Computed values

m-ZrO₂(1̄11) hydroxylated with 4.5 bridging OH nm⁻², reaction O-H* + Hf(NEtMe)4 → O-Hf(NEtMe)3* + HNEtMe (Hf(NEtMe)4 = tetrakis(ethylmethylamido)hafnium), 1.33 nm² surface unit cell by optB88-vdW//r²SCAN+rVV10 (remark: r2SCAN+rVV10 missed its lab check on barriers) → transition-state energy relative to the separated reactants -1.91 eV